Simulation summary

Q: What does r2SCAN give for tetragonal HfFe4Ni15 (space group P4/mmm)?
A: The hafnium 5d density of states at the Fermi energy per eV per hafnium atom is 0.22, the iron 3d density of states at the Fermi energy per eV per iron atom is 0.24 and the nickel 3d density of states at the Fermi energy per eV per nickel atom is 0.58.

Task: estimate the r2SCAN result for monoclinic Ti4V2C3S3 (space group C2/c).
Answer: titanium 3d density of states at the Fermi energy per eV per titanium atom 0.59, vanadium 3d density of states at the Fermi energy per eV per vanadium atom 0.94, carbon 2p density of states at the Fermi energy per eV per carbon atom 0.051 and sulfur 3p density of states at the Fermi energy per eV per sulfur atom 0.074

Q: What does r2SCAN give for orthorhombic Gd3Tl5 (space group Cmcm)?
A: The gadolinium 5d density of states at the Fermi energy per eV per gadolinium atom is 0.75, the gadolinium 4f density of states at the Fermi energy per eV per gadolinium atom is 0.055, the thallium 6s density of states at the Fermi energy per eV per thallium atom is 0.035 and the thallium 6p density of states at the Fermi energy per eV per thallium atom is 0.30.

Q: What does r2SCAN give for La4GaGe2 (space group I-42d)?
A: The lanthanum 5d density of states at the Fermi energy per eV per lanthanum atom is 0.81, the lanthanum 4f density of states at the Fermi energy per eV per lanthanum atom is 0.12, the gallium 4s density of states at the Fermi energy per eV per gallium atom is 0.019, the gallium 4p density of states at the Fermi energy per eV per gallium atom is 1.75, the germanium 4s density of states at the Fermi energy per eV per germanium atom is 0.023 and the germanium 4p density of states at the Fermi energy per eV per germanium atom is 0.64.

Q: What does r2SCAN give for orthorhombic Fe2Pd3Pt3 (space group Pmmm)?
A: The iron 3d density of states at the Fermi energy per eV per iron atom is 0.55, the palladium 4d density of states at the Fermi energy per eV per palladium atom is 0.53 and the platinum 5d density of states at the Fermi energy per eV per platinum atom is 0.54.

Task: estimate the r2SCAN result for tetragonal Cu5ZnAl4 (space group P4/mmm).
Answer: copper 3d density of states at the Fermi energy per eV per copper atom 0.057, zinc 3d density of states at the Fermi energy per eV per zinc atom 0.006 and aluminum 3p density of states at the Fermi energy per eV per aluminum atom 0.17

Q: What does r2SCAN give for monoclinic Lu2Mo2C3 (space group C2/m)?
A: The lutetium 5d density of states at the Fermi energy per eV per lutetium atom is 0.27, the lutetium 4f density of states at the Fermi energy per eV per lutetium atom is 0.007, the molybdenum 4d density of states at the Fermi energy per eV per molybdenum atom is 0.53 and the carbon 2p density of states at the Fermi energy per eV per carbon atom is 0.12.

Task: estimate the r2SCAN result for Ba3Zn4Al4 (space group I-43m).
Answer: barium 5d density of states at the Fermi energy per eV per barium atom 0.75, zinc 3d density of states at the Fermi energy per eV per zinc atom 0.014 and aluminum 3p density of states at the Fermi energy per eV per aluminum atom 0.51

Q: What does r2SCAN give for triclinic SrAu6Al3 (space group P1)?
A: The strontium 4d density of states at the Fermi energy per eV per strontium atom is 0.35, the gold 5d density of states at the Fermi energy per eV per gold atom is 0.066 and the aluminum 3p density of states at the Fermi energy per eV per aluminum atom is 0.40.

Q: What does r2SCAN+rVV10 give for rock-salt InTe?
A: The indium 5s density of states at the Fermi energy per eV per indium atom is 0.32, the indium 5p density of states at the Fermi energy per eV per indium atom is 0.16, the tellurium 5s density of states at the Fermi energy per eV per tellurium atom is 0.020 and the tellurium 5p density of states at the Fermi energy per eV per tellurium atom is 0.36.

Q: What does r2SCAN give for tetragonal Y5Sc4Ga4 (space group I4/m)?
A: The yttrium 4d density of states at the Fermi energy per eV per yttrium atom is 0.77, the scandium 3d density of states at the Fermi energy per eV per scandium atom is 0.90, the gallium 4s density of states at the Fermi energy per eV per gallium atom is 0.011 and the gallium 4p density of states at the Fermi energy per eV per gallium atom is 0.28.

Task: estimate the r2SCAN result for rhombohedral SrGa3(BO3)4 (space group R32).
Answer: strontium 4d density of states at the Fermi energy per eV per strontium atom 0.028, gallium 4s density of states at the Fermi energy per eV per gallium atom 0.002, gallium 4p density of states at the Fermi energy per eV per gallium atom 0.003, boron 2p density of states at the Fermi energy per eV per boron atom 0.005 and oxygen 2p density of states at the Fermi energy per eV per oxygen atom 0.26